Calculated properties

Zr3TaSn2 (space group P-3m1) by HSE06 hybrid DFT → calculated Eg 0.00 eV